{"formula": "La3Cd2Hg", "sg": "P-3m1", "xc": "WC", "remark": "doubtful: it includes the strain energy of another functional's geometry", "energy of mixing from LaCd and LaHg in the Pm-3m structure [meV/atom]": 1.530}